Computed values

PBE+D3(BJ) gives a freestanding sheet of tetragonal Cu1 O2 Sn1 in P4mm, No. 99 (2L) a work function of 5.09 eV.

LDA gives a freestanding sheet of 1T-titanium diselenide (4L) a work function of 5.47 eV.

GGA-PBE predicts that the (110) surface of ZrTiN2 in P4/mmm (11.0 Å film) has a work function of 2.38 eV.

GGA-PBEsol predicts that the (101̄1) surface plane of rhombohedral In₄Te₃ (tetraindium tritelluride) in R3̄m, No. 166 (slab thickness = 3.7 Å) has a work function of 4.43 eV.